{"compound": "AlCdAgTe₃", "space_group": "No. 8", "system": "under biaxial strain of +1.6% in the (001) plane", "method": "HSE06", "longest distance from Cd to its first shell of neighbours [Å]": 2.885, "strain normal to the (001) plane [%]": -1.708}
{"compound": "CaCd₃O₄", "space_group": "No. 65", "system": "under biaxial strain of -0.5% in the (001) plane", "method": "HSE06", "longest distance from Cd to its first shell of neighbours [Å]": 2.377, "strain normal to the (001) plane [%]": 0.465}
{"compound": "Cd₂Na₂RbCsO₄", "space_group": "No. 5", "system": "under biaxial strain of +2.4% in the (001) plane", "method": "r²SCAN", "longest distance from Cd to its first shell of neighbours [Å]": 2.257, "strain normal to the (001) plane [%]": -2.101}
{"compound": "CdAg₂SiS₂Se₂", "space_group": "No. 5", "system": "[010] axis strained uniaxially by -0.8%", "method": "HSE06", "longest distance from Cd to its first shell of neighbours [Å]": 2.670, "mean transverse strain [%]": 0.329}